Simulation summary

With LDA, we obtain for Ge_Bi (3-fold site) in α-Bi₂SeO₅ (1/8 substitution) a net spin moment of the cell of 0.999 μB and a largest spin moment on one atom of 0.209 μB. Calculations on RhIrO₄ (Cmmm, orthorhombic) with PBE (remark: doubtful) yield a formation energy of -0.84 eV/atom. With PBE, we obtain for Ga₂Au(110) surface (Fm3̄m, cubic) (6.6 Å slab) (remark: doubtful) a density of states within about 0.2 eV of the Fermi level of 0.379 states/eV per atom. Calculations on the (10-10) surface of delta′-NbN (P63/mmc) (10.3 Å film) with LDA+SOC yield a density of states within about 0.2 eV of the Fermi level of 0.538 states/eV per atom. With r²SCAN, we obtain for a neutral O vacancy (next to 1 Cu and 1 Sn) in Cu2Cd3Sn3O8 (C2) (32-atom cell, from the pure elements) a formation energy of 3.31 eV. With SevenNet-0+D3(BJ) (machine-learned potential), we obtain for Alᵢ× in AlGaMg₃O₆ (R3m, rhombohedral) (pure-element reservoirs, 44-atom supercell) a formation energy of 1.61 eV. With PBE, we obtain for the (001) surface of WGeSi (Cmcm) (11.6 Å film) a surface energy of 1.91 J/m2. With SCAN, we obtain for ordered Zn₀.₇₅Cd₀.₂₅O (P4̄3m, cubic) (remark: doubtful: it includes the strain energy of another functional's geometry) an energy of mixing from ZnO and CdO in the F-43m structure of 21.85 meV/atom. Calculations on a neutral Ge vacancy in TiGeSi (Fdd2) (36-atom cell, from the pure elements) with vdW-DF-C09 (remark: doubtful: it includes the strain energy of another functional's geometry) yield a formation energy of 2.31 eV. With PBEsol, we obtain for Al_Si (next to 4 C) in Ge₂SiC (P3m1, trigonal) (1/8 substitution) a substitution energy of -1.13 eV. Calculations on V_Al× (site 2 of 3) in ordered ZnGa₀.₅Al₁.₅O₄ (Cm, monoclinic) (pure-element reservoirs, 28-atom supercell) with SevenNet-0 (machine-learned potential) yield a formation energy of 10.22 eV. Calculations on ordered In₀.₅Al₀.₅N (R3̄m, rhombohedral) with SevenNet-0 (machine-learned potential) yield a volume of 10.8 Å³/atom. With PBEsol, we obtain for Fe₈WMo₂Ti (P3m1, trigonal) a density of states within about 0.4 eV of the Fermi level of 1.370 states/eV per atom. With HSE06@PBE, we obtain for beta-Y₂Si₂O₇(110) surface (5.4 Å slab) a theoretical band gap of 5.36 eV. Calculations on TaLa₂SbO₈ (Cm, monoclinic) with r²SCAN (remark: doubtful) yield a hole mass (harmonic mean over directions) of 2.421 m_e. With PET-OMAD-S (machine-learned potential), we obtain for ordered Hg₀.₅Zn₀.₅Se₀.₅Te₀.₅(112̄0) surface (P3m1, trigonal) (4.3 Å slab) a surface energy of 0.19 J/m2.